Computed values

[r²SCAN] O_i in a-InGaZnO4, charge 0, as a peroxide ion, with O bonded to Zn at 1.95 Å, Zn at 2.06 Å, and O bonded to Ga at 1.90 Å, In at 2.32 Å (remark: a learned potential made the glass): O-O bond length = 1.483 Å, highest harmonic wavenumber of the defect's atoms, with the host held = 876 cm-1, mean Bader charge of that O = -0.70 e